Ag$_6$Al (#139), (1 0 1) slab, d$_{slab}$ = 8.7 Å by DFT (PBEsol) → surface energy 1.19 J/m²
NbSe2IBr (P-1), sheet, 1 layer by DFT-LDA → ionization potential 5.40 eV
BaNi2Si (P63/mmc), (11-20) surface, 10.0 Å film by r²SCAN+rVV10 (remark: doubtful) → density of states within about 0.2 eV of the Fermi level 0.700 states/eV per atom
Rh$_2$NiIn$_3$ (#164) by PET-OMat-S (machine-learned potential) → formation energy -0.27 eV per atom
Mg$_2$STe (#156) by DFT (PBEsol) → shear modulus (Hill average) 13.75 GPa, Young's modulus (Hill average) 37.35 GPa, elastic constant C11 64.92 GPa, elastic constant C12 36.11 GPa, elastic constant C13 31.74 GPa, elastic constant C33 64.66 GPa
Fe$_5$CoPt$_4$ (#47), substitutional Pd on the Co site, 1 out of 4 by r2SCAN meta-GGA → density of states within about 0.4 eV of the Fermi level 0.652 states/eV per atom, spin polarisation near the Fermi level -62.07 %, net spin moment of the cell 75.02 μB, largest spin moment on one atom 3.310 μB
La$_6$RuTe$_5$ (#12) by r2SCAN meta-GGA → lattice constant a 7.986 Å, lattice constant b 13.60 Å, lattice constant c 7.938 Å, density 6.454 g/cm³, mean distance to the nearest neighbour 3.047 Å, β of the conventional cell 110.2 °
Li$_2$AlBS$_4$ (#82), substitutional Be on the B site, 1 out of 8 by r2SCAN meta-GGA → substitution energy 0.31 eV
La$_8$Zn (#139), (1 1 0) slab, d$_{slab}$ = 7.5 Å by DFT (PBEsol) → work function 2.98 eV
HfV$_2$WO$_{10}$ (#75), neutral missing vanadium atom, 28-atom supercell by r2SCAN meta-GGA → net spin moment of the cell 1 μB, largest spin moment on one atom 0.192 μB
Ag$_3$MnP$_2$O$_8$ (#2), neutral Mn antisite on the P site, 42-atom supercell by PBE0 → calculated widest gap near the Fermi level 3.284 eV, calculated gap between filled and empty levels 3.284 eV, net spin moment of the cell 14 μB, largest spin moment on one atom 3.507 μB
MgY$_2$Ag (#123) by DFT-LDA → density of states within about 0.2 eV of the Fermi level 1.115 states/eV per atom, mean Fermi velocity 2.567 10⁵ m/s